First-principles data

| Formula | Symmetry | Theory | Remark | ΔH_mix relative to CaRu2O6 (P-31m) and CaRu2S6 (P-31m) [meV/atom] |
|---|---|---|---|---|
| monoclinic CaRu2S4O2 | C2 | DFT-PBEsol | doubtful: the cell and its end members may not have kept one structure | 113.9 |